First-principles data

Experimentally, unstrained BeO (wurtzite, P63mc) has a band gap of 10.5 eV (approximate value). BeO (P4₂/mnm, #136) (uniaxial strain ∥ [001]: -0.5%) was studied in r²SCAN0, where its calculated smallest direct gap equals 10.41 eV. Zr5W (C2/m) (on the lattice of Ta5W) was studied in PBEsol (remark: without LO-TO splitting), where its top optical phonon equals 229 cm⁻¹. Ga₄CO₄ (I4̄, #82) was studied in HISS (remark: without LO-TO splitting), where its top optical phonon equals 816 cm⁻¹. ordered In₀.₈Ga₀.₂N (R3̄m, #166) was studied in PET-MAD-S 1.6 (machine-learned potential), where its energy of formation equals 0.03 eV per atom.